When Ti₄Rh₄AsP₃ (P-43m) is calculated with DFT (r2SCAN), the conduction-band effective mass is 0.60 m_e.